Simulation summary

TaPdZn2 (P4/mmm) was studied in r2SCAN, where its elastic constant (C11) equals 255 GPa, its elastic constant (C12) equals 104 GPa, its elastic constant (C13) equals 155 GPa, its elastic constant (C33) equals 167 GPa, its elastic constant (C44) equals 112 GPa and its elastic constant (C66) equals 52.9 GPa.
orthorhombic Cu3Ni2La3 (No. 63) was studied in r2SCAN, where its volume equals 21.2 Å³/atom.